Simulation summary

1. P at the Σ9 symmetric tilt boundary with GB plane (221) and tilt axis [11̄0] in bcc Mo, energetically preferred site, 0.89 nm² of boundary area per solute atom: r²SCAN distance between the phosphorus solute and its closest molybdenum neighbor 2.35 Å, Bader charge on the P solute atom -1.14 e, P solute Voronoi volume 13.9 Å3